1. adsorbate-free Ru(0001), band of the C-H stretch of CH3 bonded to Ru and Si (the highest in wavenumber of 3 such; 2 modes per cell) at the reacting site before the step Cl* + SiMe3* → SiMe3Cl (earlier: SiMe3Cl dissociates at its bond to Cl), computational cell 1.0 nm² in area: GGA-PBEsol (remark: not checked against measurements) IR band intensity per simulation cell (electric field along the surface normal) 2.9 km/mol
2. adsorbate-free Ir(111), surface Ir atom (bonded to 9 Ir, and to B of the adsorbate; 0.1 Å above the adsorbate-free surface's top heavy atom) beside reacted BMe3 (split into C2H6B (on Ir) and CH3 (on Ir)), θ = 0.98 nm⁻²: PBEsol ΔSCF on r²SCAN+rVV10 geometries (remark: its lab check passed, but had no case like this; other products may be lower) Ir 4f7/2 binding energy (referenced to the Fermi level, calibrated to one measured line) 60.38 eV, ΔBE(Ir 4f7/2) vs. the substrate peak -0.43 eV